Calculated properties

c-boron arsenide, Cu at an interstitial site, growth conditions chosen to minimise the dopant's formation energy, Cu chemical potential -0.09 eV referenced to the element by r2SCAN with HSE06 band edges (remark: a lower state may be missing; not checked against measurements) -> formation energy with Fermi level at valence band top (charge +1) 2.77 eV, formation energy with Fermi level in mid gap 3.69 eV
amorphous In-Ga-O with In:Ga = 3:1, O atom (bonded to 3 In and 1 Ga at 1.88 to 2.25 Å), no defects, quench #3 by r2SCAN with semicore states (remark: such values missed their lab check; a learned potential made the glass) -> quadrupole coupling C_Q of ¹⁷O 1.35 MHz
Si(001)-2×1 with all other surface sites capped by H, band of the wag of SiH2 bonded to Cl and Sn (one mode per cell) at the reacting site after the step SiH2Cl2(g) → SiH2Cl* + Cl* (at the two atoms of one dimer (bare Si and bare Sn)), cell area 2.4 nm² by rev-vdW-DF2 (remark: the product may have lower forms) -> harmonic wavenumber 752 cm-1
one K atom on unsupported monolayer 1H-MoS<sub>2</sub> with a 21.8° tilt boundary of pentagon-heptagon pairs, S-S bonded by r2SCAN+rVV10 (remark: not checked against measurements; assumes that the spin changes freely) -> barrier to pass through the sheet from where it lands 6.87 eV
the aqueous cleavage of the Si-Si bond of SiH(SiH3)2-SiH3 (a cluster model of silicon) by HO2⁻ (keeping its O-O bond), 3 further explicit waters, etchant at 1 mol/L, an alternative to the lowest path found, associative path by ωB97M-V/C-PCM//B3LYP-D4 (remark: this method missed its lab check) -> Gibbs energy barrier at 25 °C (largest rise from the reactants or any minimum reached first) 78.2 kJ/mol
gaseous CoOF2, name: difluorooxocobalt by ωB97M-V//ωB97X-D3(BJ) -> change in the anion's energy on relaxing from the neutral's geometry -0.98 eV
O at the asymmetric 35.4° grain boundary (1 -4 1)/(-11 -4 5) (Σ27) in fcc Cu, most stable arrangement found, 9.83 solute atoms per nm² by r²SCAN (remark: not checked against measurements; the solute changed the boundary's structure; a lower structure may exist) -> segregation energy from its most stable site in bulk Cu (negative if bound) (mean per solute atom) -1.34 eV
a 5-atom Fe cluster on bare monoclinic HfO2(-111), lowest heaped or upright form by r2SCAN+rVV10 -> shortest Fe-Fe distance within the cluster 2.26 Å, shortest distance to a surface O atom 1.94 Å, net Bader charge on the cluster 0.67 e, net Hirshfeld spin moment on the cluster 14.4 μB, adhesion energy against the free cluster frozen in this shape (positive if bound) 5.32 eV